Computed values

| Crystal | Case | Method | Remark | Average bond length for the stretching mode [angstrom] |
|---|---|---|---|---|
| α-cristobalite SiO2(101) with 4.9 single silanols per nm² | band of the O-C stretch of CH2 bonded to C and O (mixed with the rock of CH3 bonded to C; the 2nd highest in wavenumber of 3 such; one mode per cell) at the reacting site after the step O-H* + Hf(OEt)4 → O-Hf(OEt)3* + EtOH, 1.6 nm² cell | PBEsol | the product may have lower forms | 1.412 |